First-principles data

bare TiN(100), reaction [C4H10N]* + MoCl5 → Cl* + [C4H10N]MoCl4* at a full inhibitor layer of butylamine (bound by BuNH2 → C4H10N* + ½ H2; 5.6 per nm²), less one molecule per cell,, 1.78 nm² cell, gas at 10 Pa by transition-state theory on r²SCAN+rVV10 (remark: not checked against measurements; from a constrained structure, not a true saddle; no saddle was found; with estimated vibrations) -> log10 of the site-normalised forward rate (s⁻¹) at 400 °C, reverse step neglected 4.1
bare tungsten(110), reaction C5H7N2* + H2O → IMe + OH* at a full inhibitor layer of 1,3-dimethylimidazol-2-ylidene (bound by IMe → C5H7N2* + ½ H2; 3.4 per nm²), 1.48 nm² supercell, gas pressure 10 Pa by transition-state theory on r²SCAN+rVV10 (remark: this method missed its lab check on layers' densities and losses; other bonds change too) -> k$_B$ T² d ln k/dT for the reaction from the adsorbed state at 250 °C 0.49 eV, log10 of the attempt frequency for reaction from the adsorbed state in s⁻¹ at 250 °C 11.2, lg(k/s⁻¹) for the reaction starting from the adsorbed state, 250 °C 6.4, log k$_b$ (base 10, backward reaction, s⁻¹) at 250 °C 5.7, Arrhenius-form activation energy for release of the gaseous product from the surface at 250 °C 1.65 eV, log10 of the frequency factor for desorption of the gaseous product in s⁻¹ at 250 °C 19.6
amorphous HfO$_2$ with 6.7 OH/nm², tetrakis(dimethylamido)hafnium adsorbed on a full inhibitor layer of butyl(dimethylamino)dimethylsilane (bound by SiMe2(nBu)(NMe2) + H* → SiC6H15* + C2H7N; 2.5 per nm²), supercell area of 1.19 nm² by transition-state theory on ωB97M-V//r²SCAN+rVV10 (remark: not checked against measurements; one patch of a glass that a learned potential made; with estimated vibrations) -> base-10 logarithm of the rate constant for desorption of the intact molecule in s⁻¹ at 150 °C 10.3, base-10 logarithm of the rate constant for desorption of the intact molecule in s⁻¹ at 250 °C 12.0
SiO$_2$(101) in the α-cristobalite phase functionalized with Si-H groups at 4.9 nm⁻², reaction Si-H* + Ru(PhEt)(Et-chd) → Si-Ru(Et-chd)(PhEt·H)* (Ru(PhEt)(Et-chd) = (1-ethyl-1,4-cyclohexadiene)(ethylbenzene)ruthenium), supercell area of 1.63 nm² by r²SCAN+rVV10 (remark: not checked against measurements; the path runs on past a lower product) -> E(adsorbed products) − E(separated reactants), with the surface annealed 0.51 eV